Q: What does r²SCAN give for a Ga atom (bonded to 5 O at 1.89 to 2.00 Å) in a-InGaO (In:Ga = 1:5) (melt-quench model no. 6, without defects) (remark: such values missed their lab check; a learned potential made the glass)?
A: The ⁷¹Ga C_Q is 13.0 MHz and the quadrupolar asymmetry parameter ηQ is 0.19.